Calculated properties

PBEsol predicts that a Ti_{Si} center in Zr₂Si (dizirconium silicide) (I4/mcm) (substituted fraction x = 1/8) has a ΔE_sub of 3.36 eV.

LDA predicts that a Bi_{Ag} center in AgRhF₆ (R-3) (substituted fraction x = 1/4) (remark: doubtful: it includes the strain energy of another functional's geometry) has a ΔE_sub of -4.50 eV.

PET-OMat-S (machine-learned potential) predicts that Cu substituting for Al in γ′-Ni3Al (Pm-3m) (1 in 8) has a ΔE_sub of 2.04 eV.

PBEsol gives Ra substituting for K in KTaO3 (Pm-3m) (1 in 8) (remark: doubtful) a ΔE_sub of -1.38 eV.